Formula	Symmetry	Functional	ΔE(VB1–VB2) [eV]
tetragonal BaSrO2	P4/mmm, tetragonal	r2SCAN	0.00
triclinic C20H20N6O8Zn	P-1, triclinic	r²SCAN+rVV10	0.00
C13H14ClN	P21	r²SCAN+rVV10	0.06
CsCdHSe2	Cmme	r²SCAN+rVV10	0.04